[LAK on r2SCAN geometries] amorphous InGaZnO4, In atom (bonded to 5 O; to 6 O without the defect; 3.44 Å from the defect) at interstitial H (charge -1; as H on metal; nearest metals In at 1.8 Å, In at 1.8 Å, Ga at 2.7 Å, Ga at 3.1 Å and In at 3.2 Å) (remark: such values missed their lab check, which had only other elements; a learned potential made the glass; usually not the lowest form at this charge): ¹¹⁵In C_Q = 142 MHz
[r2SCAN] amorphous In2O3, In atom (bonded to 5 O at 2.05 to 2.27 Å), defect-free, quenched sample 3 (remark: such values missed their lab check, which had only other elements; a learned potential made the glass): ¹¹⁵In C_Q = -236 MHz, electric-field-gradient (EFG) asymmetry η = 0.81
[r2SCAN] amorphous 2:1:1 indium-gallium-zinc oxide, In atom (bonded to 5 O; 3.95 Å from the defect) at an O vacancy holding two H (charge 0; as two H on metals; the missing O was bonded to 2 Ga and 1 Zn; nearest metals Ga at 1.9 Å, Zn at 1.9 Å, Ga at 2.2 Å, Ga at 2.8 Å and In at 3.6 Å) (remark: such values missed their lab check, which had only other elements; a learned potential made the glass; includes a lasting rearrangement of the glass): ¹¹⁵In C_Q = 138 MHz, electric-field-gradient (EFG) asymmetry η = 0.70